We ran HSE06 on r2SCAN geometries on an O atom (bonded to 3 Zn; 3.64 Å from the defect) at an O vacancy holding one H (charge +1; as H on metal; the missing O was bonded to 1 Ga and 3 Zn; nearest metals Ga at 1.8 Å, Zn at 2.0 Å, Zn at 2.3 Å, Zn at 2.8 Å and Ga at 3.4 Å) in amorphous In-Ga-Zn oxide (In:Ga:Zn = 1:3:6) (remark: such values missed their lab check; a learned potential made the glass) and found that its ¹⁷O quadrupolar coupling constant C_Q is 3.26 MHz.
When polar orthorhombic (Pca21) Hf0.25Zr0.75O2 with Y on 6.25% of the cation sites and compensating vacancies on 1.56% of the O sites (stress-free, one quasi-random Zr23Hf7Y2O63 cell, uniform polarization reversal through the tetragonal structure) is calculated with DFT-LDA (remark: not checked against measurements), the polarization switching barrier is 31.1 meV per formula unit, the ΔE(reversed − initial), same dopant site occupancy is 13.1 meV per formula unit and the half the switched polarization along c is 50.8 μC cm⁻².
When F on O's site (1.9 Å into the amorphous ZrO2 from the electrode's outer plane; nearest its centre are F at 0.0 Å, Ti at 2.1 Å and Zr at 2.2 Å) in a stack of amorphous ZrO2 between TiN(001) electrodes with 5.2 more O per nm² is calculated with PBEsol on r2SCAN geometries (remark: atoms' shifts narrowly missed their lab check; one small model of the interface), the mean initial-state N 1s core-level shift (CLS) in binding energy due to the defect for 2 atoms at 2.9 Å from its centre is 0.07 eV, the defect-induced initial-state O 1s CLS of a single atom at 2.9 Å from the centre of the defect is 0.06 eV, the defect-induced initial-state O 1s CLS of a single atom at 3.0 Å from the centre of the defect is 0.04 eV, the mean initial-state N 1s core-level shift (CLS) in binding energy due to the defect for 2 atoms at 3.0 Å from its centre is 0.07 eV, the defect-induced initial-state O 1s CLS of a single atom at 3.2 Å from the centre of the defect is 0.04 eV and the defect-induced initial-state Ti 2p CLS of a single atom at 3.4 Å from the centre of the defect is 0.06 eV.
When interstitial boron just below the rhodium (100) surface (1.7 B atoms/nm², most stable site 2.15 to 4.3 Å deep) is calculated with rev-vdW-DF2, the frequency ν of the softest of the three localized B modes with the host held fixed is 590 cm-1, the intermediate frequency among the three frozen-host vibrational modes of the boron atom is 628 cm-1 and the highest of the three vibrational frequencies of B (host atoms fixed) is 630 cm-1.
When the band of the antisymmetric deformation of CH3 bonded to O (2 modes per cell) at the reacting site before the step OMe* → O* + CH3* (earlier: OMe is adsorbed alone) on bare Mo(110) surface (1.1 nm² cell) is calculated with r2SCAN+rVV10 (remark: such values missed their lab check in r2SCAN+rVV10), the intensity-weighted band centre (harmonic) is 1466 cm-1 and the harmonic band position after H → D exchange is 1059 cm-1.
We ran ωB97M-V//ωB97X-D3(BJ) on the gas-phase dissociation CrO2H(NMe2) → Cr(O)H(NMe2) + O (remark: not checked against measurements; unsure, as CCSD(T) disagrees; the double hybrid and the other functionals disagree) and found that its BDE at 0 K is 4.83 eV.
When S bound to the Ti vacancy in Ti5Si3 [P6_3/mcm] (the lowest of the inequivalent Ti sites, S next to 5 Ti) is calculated with r²SCAN (remark: not checked against measurements; includes the vacancy's move to another kind of site; a site further from the vacancy may bind it more), the E_b of interstitial S to the vacancy (no ZPE, E_b > 0 for attraction) is -0.51 eV and the ZPE-corrected binding energy of interstitial sulfur to the vacancy (positive for attraction) is -0.51 eV.
When the O_i-V_Mo complex in Al8Mo3 [C2/m] (vacancy on the 4i Mo site, cell with β = 101°) is calculated with r²SCAN, the Ω_rel (supercell size: 220 sites) is 1.7 Å^3, the shortest defect–Al distance is 1.85 Å and the d(O–vac) is 1.52 Å.
We ran HSE on the Al_Hf-W_Hf complex in HfZrO4 [Pc] (polar orthorhombic phase, Hf and Zr in alternate (001) planes, charge -2, spin 3/2, about C1 symmetry) and found that its spin population summed over all Al atoms is 0.00 electrons, its spin population summed over all Hf atoms is 0.03 electrons, its spin population summed over all O atoms is 0.63 electrons, its spin population summed over all W atoms is 2.21 electrons and its spin population summed over all Zr atoms is 0.12 electrons.
When Pb_Al in YAl3N4 [Cm] (an ordered alloy, on the 2a site with 4 N neighbours at a mean 1.96 Å) is calculated with DD-RSH-CAM (remark: a charge may not be stable; this method missed its lab check on levels), the luminescence band width at room temperature for capture of a hole by the defect with charge 0 is 0.60 eV.
When Si substituting for Al at the IrAl(110)/Ta-terminated WC-type TaN(0001) coincidence interface (one solute atom per 1.14 nm², matched at 9:16 surface cells, rotated by 5.9°, TaN strained by -0.4% and -4.2%) is calculated with GGA-PBEsol (remark: the same calculation in r2SCAN missed its lab check; an idealized interface, with no sites tried inside the TaN; the conductor would break within itself first), the Rice-Wang change in work of separation per solute atom, solute on the IrAl fracture surface (negative if embrittling) is -0.18 eV.
We ran r2SCAN+rVV10//rev-vdW-DF2 on Co(CH2CHCH2)(CO)3_ad → Co(CO)3_ad + CH2CHCH2_ad on Co-precovered CoSi2(111) (Si-term., 6.1 Co_ad/nm²) (1.49 nm² cell) (remark: the same calculation in rev-vdW-DF2 missed its lab check on clean surfaces' barriers; the barrier may be far too high, as the path may not begin at the reactant's lowest pose; may include the slab's own magnetism; a lower path, on which other bonds change too, may exist; only an estimate, as no saddle converged) and found that its transition-state energy referenced to the vapor-phase reactant is -1.69 eV.